Simulation summary

Calculations on the (10-11) surface of MoPd4 (R-3m) (4.7 Å film) with EAM (force field) yield a surface energy of 1.75 J/m². Calculations on the (11-20) surface plane of rhombohedral Pt$_2$PdGe$_4$ (R-3m, no. 166) (film thickness 6.0 Å) with PET-MAD-S 1.6 (machine-learned potential) yield a surface energy of 1.03 J/m².